We ran r2SCAN meta-GGA on SrZnSe2 in Pnma and found that its binding energy of a hydrogen-like acceptor is 131.19 meV, its orbital radius of a hydrogen-like acceptor is 3.9 Å, its binding energy of a hydrogen-like donor is 19.42 meV, its orbital radius of a hydrogen-like donor is 26.3 Å and its static permittivity that screens a point charge is 14.0. We ran r²SCAN+rVV10 on RbGeI₂Cl in Cm and found that its binding energy of a hydrogen-like acceptor is 2.0 meV, its orbital radius of a hydrogen-like acceptor is 130.9 Å, its binding energy of a hydrogen-like donor is 4.8 meV, its orbital radius of a hydrogen-like donor is 50.7 Å and its static permittivity that screens a point charge is 29.9.